SiSn (Pnnm), (100) surface plane, 12.0 Å film, hydrogen-capped by LAK (remark: doubtful: it includes the strain energy of another functional's geometry) => surface energy γ relative to the bulk crystal and gas-phase H2 0.433 J/m^2
GeSi5 (P21/m), (001) surface plane, 9.5 Å film, hydrogen-capped by PET-OMat-S (machine-learned potential) => surface energy γ relative to the bulk crystal and gas-phase H2 0.069 J/m^2
Ge5Si (P-62m), (10-11) surface plane, 8.8 Å film, hydrogen-capped by LDA (remark: doubtful: it includes the strain energy of another functional's geometry) => surface energy γ relative to the bulk crystal and gas-phase H2 0.239 J/m^2
Ge3Si (P21/m), (010) surface plane, 11.8 Å film, hydrogen-capped by LDA (remark: doubtful: it includes the strain energy of another functional's geometry) => surface energy γ relative to the bulk crystal and gas-phase H2 0.260 J/m^2